Calculated properties

1. cubic gallium(III) arsenide, Be_Ga–O_As pair, charge 0, C3v symmetry, local vibrational mode: the highest of 3, 2-fold degenerate: PBEsol at r²SCAN's lattice harmonic wavenumber (64-site cell, one k-point) 567 cm-1
2. alpha-germanium, Sn_Ge–H_i pair, at the measured lattice, charge -1, C3v symmetry, local vibrational mode: the highest of 2, mainly a stretch of Ge-H: PBEsol (remark: the cell may be too small) harmonic wavenumber (64-site cell, one k-point) 1338 cm-1
3. θ-Al2O3 [C2/m], Ga on Al's site next to Si on Al's site, charge -1, C1 symmetry, local vibrational mode: the only one, mainly a stretch of O-Si: PBEsol at r²SCAN's lattice (remark: its lab check passed, but had no case like this) harmonic wavenumber 1021 cm-1
4. monoclinic gallia, Al_Ga–O_i pair, charge 0, at a 6-fold site of Ga and a 3-fold site of O, C1 symmetry, local vibrational mode: the only one, mainly a stretch of O-O: RPBE at r²SCAN's lattice (remark: its lab check passed, but had no case like this) harmonic wavenumber (80-site cell, one k-point) 970 cm-1
5. SiO2(101) (α-cristobalite, 4.9 single silanols/nm²), band of the rock of CH3 bonded to C (mixed with the C-C stretch of CH3 bonded to C; the 3rd highest in wavenumber of 5 such; 6 modes per cell) at the reacting site after the step O-H* + Hf(OiPr)4 → O-Hf(OiPr)3* + iPrOH, 1.6 nm² cell: PBEsol (remark: such values missed their lab check in r2SCAN+rVV10; another conformer than in r2SCAN+rVV10; the product may have lower forms) harmonic wavenumber (intensity-weighted mean) 894 cm-1
6. OH/Si(111) at 1 ML coverage (one OH atop each surface Si), band of the antisymmetric Mo-O stretch of O bonded to Mo (mixed with the bend of OH bonded to Si; one mode per cell) at the reacting site after the step O-H* + MoO2Cl2 → O-MoO2Cl* + HCl, 1.2 nm² cell: r²SCAN+rVV10 (remark: an idealized termination; the product may have lower forms) harmonic wavenumber 951 cm-1
7. 2H-tungsten(IV) selenide, Nb_W–P_Se pair, 2H polytype, at the measured lattice, charge 0, Cs symmetry, local vibrational mode: the highest of 3: RPBE harmonic wavenumber 367 cm-1
8. cubic gallium(III) phosphide, N_P–Si_Ga pair, charge -1, Cs symmetry, local vibrational mode: the 6th highest of 8, mostly of atoms other than the defect's Si and N, in a phonon gap: r2SCAN (remark: its lab check passed, but had no case like this) harmonic wavenumber 313 cm-1
9. indium gallium zinc oxide [#10], Sn_Ga–O_i pair, Ga and Zn ordered in rows, charge -1, Cs symmetry, further mode above the host's phonon bands: the only one calculated, largest on an O with 1 Ga, 1 Sn and 1 Zn as neighbours: r2SCAN (remark: the defect has a further local mode, which wasn't calculated) harmonic wavenumber 822 cm-1
10. Ru(0001), with a quarter layer of O in hcp hollows (2×2), band of the symmetric C-H stretch of CH3 bonded to C (one mode per cell) at the reacting site after the step ZnEt2 → ZnEt* + Et*, 1.0 nm² cell: rev-vdW-DF2 (remark: such values missed their lab check in r2SCAN+rVV10; the product may have lower forms) harmonic wavenumber 2910 cm-1
11. baddeleyite-type hafnium dioxide, S_O–Sn_Hf pair, charge +4, at a 3-fold site of O, C1 symmetry, local vibrational mode: the highest of 2, mainly a stretch of O-S: RPBE at r²SCAN's lattice (remark: its lab check passed, but had no case like this) harmonic wavenumber 956 cm-1
12. 4H-carborundum, P_Si–V_Si pair, 4H polytype, charge -1, Cs symmetry, local vibrational mode: the highest of 2, mainly a stretch of C-P: RPBE at r²SCAN's lattice harmonic wavenumber 1009 cm-1
13. bare Mo(110), band of the antisymmetric deformation of CH3 bonded to Al (mixed with the antisymmetric deformation of CH3 bonded to Al and Mo; 2 modes per cell) at the reacting site after the step AlMe3 → AlMe2* + Me*, 1.1 nm² cell: r²SCAN+rVV10 (remark: such values missed their lab check in r2SCAN+rVV10; the product may have lower forms) harmonic wavenumber (intensity-weighted mean) 1427 cm-1, harmonic wavenumber with D in place of H 1035 cm-1
14. β-Si3N4(0001) with NH2 and NH coverages of 6.0 and 6.0 nm⁻², band of the antisymmetric N-H stretch of NH2 bonded to Hf and N (one mode per cell) at the reacting site after the step N-HfCl3* + N2H4 → N-HfCl2(NHNH2)* + HCl (earlier: HfCl4 binds at N-H and loses Cl as HCl), 1.5 nm² cell: r²SCAN+rVV10 (remark: such values missed their lab check in r2SCAN+rVV10; the product may have lower forms) harmonic wavenumber 3506 cm-1, anharmonic wavenumber (Morse estimate) 3336 cm-1, harmonic wavenumber with D in place of H 2592 cm-1
15. monoclinic ZrO2 [P21/c], Al on Zr's site next to C on O's site, charge +2, at a 3-fold site of O, C1 symmetry, local vibrational mode: the highest of 2, mainly a stretch of O-C: r2SCAN (remark: its lab check passed, but had no case like this) harmonic wavenumber 1193 cm-1, harmonic wavenumber (¹³C in place of ¹²C at the defect's C) 1164 cm-1, harmonic wavenumber (¹⁸O in place of ¹⁶O at an O 1.34 Å from the defect's C) 1172 cm-1
16. cubic yttrium(III) oxide [#206], Ge_Y–Si_Y pair, charge 0, C1 symmetry, local vibrational mode: the 2nd highest of 4, mainly a stretch of O-Si: RPBE at r²SCAN's lattice (remark: its lab check passed, but had no case like this) harmonic wavenumber 764 cm-1